| formula | space group | system | measured | theory | remark | result |
|---|---|---|---|---|---|---|
| In2SeS | - | sheet, two layers, parallel, Se over S | - | PBE+D2 | doubtful | ionization energy 6.2 eV |
| PtO$_2$ | - | free-standing 2D crystal, two monolayers stacked with a 180° twist, oxygen above deeper-lying oxygen | - | HSE06@PBE | - | ionization energy 8.2 eV |
| ZrTe$_2$ | - | free-standing 2D crystal, two monolayers stacked with a 180° twist, tellurium above deeper-lying tellurium | - | DFT (r2SCAN) | - | workfunction 4.9 eV |
| ordered Ta$_{0.5}$Nb$_{0.5}$C | Pmma | - | - | DFT-PBE | - | volume 11 Å^3/atom |
| MgCl$_2$ | - | free-standing 2D crystal, parallel bilayer, Cl-on-Cl stacking | - | HSEsol | - | electron affinity 2.0 eV |
| MoTeSe | P6$_3$mc | - | - | rev-vdW-DF2 | - | volume 23 Å^3/atom |
| ordered HgSe$_{0.5}$Te$_{0.5}$ | P3m1 | - | - | MACE-MPA-0 (machine-learned potential) | - | volume 34 Å^3/atom |
| Zn2AsBr | - | sheet, two layers, parallel, Br over Zn | - | PBE+D3(BJ) | - | adhesion energy between the two layers 0.287 J/m^2 |
| MoS$_2$ | - | free-standing 2D crystal | - | vdW-DF-cx | - | electron affinity 4.2 eV |
| hexagonal Na3P | P63/mmc | - | formation enthalpy = -32 kcal/mol (Na3As type) | PET-OMat-S (machine-learned potential) | - | E$_{form}$ -0.4 eV per atom |
| ordered Cd$_{0.75}$Hg$_{0.25}$S$_{0.5}$Te$_{0.5}$ | P3m1 | - | - | PET-MAD-S 1.6 (machine-learned potential) | - | G$_H$ 11.19 GPa; VRH-averaged elastic modulus E 31.07 GPa; elastic constant C$_{11}$ 64.02 GPa; elastic constant C$_{12}$ 38.38 GPa; elastic constant C$_{13}$ 33.41 GPa; elastic constant C$_{33}$ 77.35 GPa |
| WSeTe | - | free-standing 2D crystal, 180°-twisted bilayer with Te in the hollow position | - | vdW-DF | doubtful | electron affinity 4.8 eV |
| Ni$_2$BaAsP | Cmmm | 1/1 superlattice | - | revPBE | - | density of states N(E) averaged over approximately E$_F$ ± 0.4 eV 0.690 states/eV per atom |
| CuCsS$_2$ | Cmcm | - | - | PET-OMAD-S (machine-learned potential) | - | volume 34 Å^3/atom |
| BaP2 | P6/mmm | - | - | DFT (LDA) | - | density of states N(E) averaged over approximately E$_F$ ± 0.4 eV 0.444 states/eV per atom |
| ordered Hf$_{0.5}$Ti$_{0.5}$VCN | P4/mmm | 1/1 superlattice | - | GFN1-xTB (tight binding) | - | G$_H$ 117.3 GPa; VRH-averaged elastic modulus E 300.8 GPa; elastic constant C$_{11}$ 368.8 GPa; elastic constant C$_{12}$ 208.9 GPa; elastic constant C$_{13}$ 94.77 GPa; elastic constant C$_{33}$ 542.4 GPa |
| Zn2GeSe2S2 | Fmm2 | 1 + 1 superlattice | - | DFT (LDA) | - | mass per unit volume 4.739 g cm⁻³; ⟨d$_{NN}$⟩ 2.285 Å; unit cell dimension a 7.553 Å; b lattice parameter 7.771 Å; lattice parameter c 10.16 Å; average distance d$_{avg}$ from S to the 3 nearest atoms 2.276 Å |
| ordered ScTa$_{0.5}$Nb$_{0.5}$Ru$_2$ | P4/nmm | 2/2 superlattice | - | DFT-PBEsol | - | calculated energy band gap 0.0 eV |
| ordered Mo$_{0.5}$W$_{0.5}$AlN$_2$ | P3m1 | 2/2 superlattice | - | SevenNet-l3i5 (machine-learned potential) | - | E$_{form}$ -0.6 eV per atom |
| ordered Hf$_{0.5}$Ti$_{0.5}$Si$_{0.5}$Ge$_{0.5}$ | Pmmm | 1/1 superlattice | - | DFT-PBEsol | - | density of states N(E) averaged over approximately E$_F$ ± 0.4 eV 0.566 states/eV per atom |
| YTaSiGe | Pmc21 | 1 + 1 superlattice | - | DFT-PBE | - | density of states N(E) averaged over approximately E$_F$ ± 0.4 eV 0.349 states/eV per atom |
| CrW$_2$NbP$_2$ | P4mm | - | - | PET-OMat-S (machine-learned potential) | - | volume 15 Å^3/atom |
| ferroelectric TaLiO$_3$ | R3c | - | - | GLLB-SC | doubtful | reciprocal of the direction-averaged inverse hole effective mass 2.232 m_0 |
| CuI | - | free-standing 2D crystal | - | revPBE+D3(BJ) | - | electron affinity 2.4 eV |